Simulation summary

| crystal | system | theory | remark | result |
|---|---|---|---|---|
| free-standing (100) slab of polar orthorhombic (Pca21) ZrO2 with 6 cation layers | P ∥ c, bare 1×2 slab cell, 1 Ta-for-Zr and 1 N-for-O substitutions per 51 Å², dopants in the top cation layer | r²SCAN on r²SCAN+rVV10 geometries | not checked against measurements | solution energy for uptake of monoclinic TaON and release of monoclinic ZrO2 -0.061 eV per Ta; Δ(E_vac,near − E_vac,far) on doping (faces near to and far from the dopants) -0.28 eV |
| free-standing (100) slab of polar orthorhombic (Pca21) HfO2 with 6 cation layers | P ∥ c, bare 1×2 slab cell, 1 Ta-for-Hf and 1 N-for-O substitutions per 51 Å², dopants in the top cation layer | LDA on r²SCAN+rVV10 geometries | not checked against measurements | solution energy for uptake of monoclinic TaON and release of monoclinic HfO2 -0.080 eV per Ta; Δ(E_vac,near − E_vac,far) on doping (faces near to and far from the dopants) -0.24 eV |
| I41/amd TiO2 (anatase) as a freestanding (101) slab 6 cation layers thick | Ta,N co-doped 2×1 cell, 1 Ta on Ti and 1 N on O per 39 Å² cell, bare, dopants in the outermost cation layer | r²SCAN on r²SCAN+rVV10 geometries | not checked against measurements | solution energy (taking up monoclinic TaON and giving off rutile TiO2) 0.183 eV per Ta; Δ(E_vac,near − E_vac,far) on doping (faces near to and far from the dopants) -0.08 eV |